Simulation summary

MgHfTiO5 [Pnma], temperature: 300; Boltzmann equation in PET-MAD, on a structure that the potential relaxed and DFT didn't; coherence fraction κ_C/κ_L at room temperature (MLIP, BTE): 14.00 %; proportion of heat-carrying phonon scattering due to 4-phonon interactions at room temperature (Peierls-Boltzmann equation, machine-learning force field): 9.0 %; MLIP-BTE mean free path Λ_50 at 50% thermal conductivity accumulation at room temperature: 27.4 nm; BTE-calculated a-axis lattice thermal conductivity κ_L at room temperature using a machine learning potential (MLP): 2.92 W/mK; bb component of the lattice thermal conductivity tensor at room temperature (BTE with MLIP force constants): 7.30 W/mK; κ_L,c(300 K) from MLIP + phonon BTE: 3.36 W/mK
Mg₃WO₆ [R3, No. 146], temperature: 300; Boltzmann equation in PET-MAD, on a structure that the potential relaxed and DFT didn't; coherence fraction κ_C/κ_L at room temperature (MLIP, BTE): 5.91 %; proportion of heat-carrying phonon scattering due to 4-phonon interactions at room temperature (Peierls-Boltzmann equation, machine-learning force field): 3.8 %; MLIP-BTE mean free path Λ_50 at 50% thermal conductivity accumulation at room temperature: 31.3 nm; BTE-calculated a-axis lattice thermal conductivity κ_L at room temperature using a machine learning potential (MLP): 6.61 W/mK; bb component of the lattice thermal conductivity tensor at room temperature (BTE with MLIP force constants): 6.61 W/mK; κ_L,c(300 K) from MLIP + phonon BTE: 6.10 W/mK